First-principles data

Q: What does MS0 give for InO$_4$V in I4$_1$/a?
A: The onset of strong absorption (10 per μm) is 3.258 eV, the reflectance at 589 nm is 19.82 %, the refractive index at 589 nm is 2.605, the extinction coefficient at 589 nm is 0.000, the refractive index at 193 nm is 2.458 and the extinction coefficient at 193 nm is 1.750.

Q: What does r2SCAN+rVV10 give for Ga$_2$SSe$_2$ in I4$_1$md?
A: The onset of strong absorption (10 per μm) is 3.423 eV, the reflectance at 589 nm is 19.93 %, the refractive index at 589 nm is 2.613, the extinction coefficient at 589 nm is 0.002, the refractive index at 193 nm is 2.201 and the extinction coefficient at 193 nm is 1.996.

Q: What does HSE12s give for Rb2Sn2AsBi in P3m1?
A: The onset of strong absorption (10 per μm) is 1.596 eV, the reflectance at 589 nm is 35.82 %, the refractive index at 589 nm is 3.769, the extinction coefficient at 589 nm is 0.864, the refractive index at 193 nm is 0.652 and the extinction coefficient at 193 nm is 1.573.

Q: What does PBEsol give for α-PbO2-type O$_2$Sn in Pbcn?
A: The onset of strong absorption (10 per μm) is 3.409 eV, the extinction coefficient at 589 nm is 0.163 and the refractive index at 193 nm is 2.244.
Experimentally, O2Sn (rutile, P42/mnm) has a refractive index of 2.006.

Task: estimate the HSE06 result for cubic perovskite AlO$_3$Y in Pm-3m.
Answer: onset of strong absorption (10 per μm) 6.308 eV, reflectance at 589 nm 10.59 %, refractive index at 589 nm 1.965, extinction coefficient at 589 nm 0.000, refractive index at 193 nm 2.628 and extinction coefficient at 193 nm 0.203
As measured, AlO3Y (Pnma) has a refractive index of 1.95.

Q: What does PBEsol give for CsScCdS3 in Cmcm?
A: The onset of strong absorption (10 per μm) is 2.654 eV, the reflectance at 589 nm is 24.87 %, the refractive index at 589 nm is 2.985, the extinction coefficient at 589 nm is 0.107, the refractive index at 193 nm is 1.845 and the extinction coefficient at 193 nm is 1.443.

Task: estimate the r2SCAN result for Ba$_2$Br$_2$CNP in Cm.
Answer: onset of strong absorption (10 per μm) 3.229 eV, reflectance at 589 nm 13.21 %, refractive index at 589 nm 2.142, extinction coefficient at 589 nm 0.000, refractive index at 193 nm 1.890 and extinction coefficient at 193 nm 0.885

Task: estimate the CAM-B3LYP result for Al$_2$Br$_2$SSe in Pm.
Answer: onset of strong absorption (10 per μm) 8.123 eV, reflectance at 589 nm 8.769 %, refractive index at 589 nm 1.841, extinction coefficient at 589 nm 0.000, refractive index at 193 nm 2.128 and extinction coefficient at 193 nm 0.000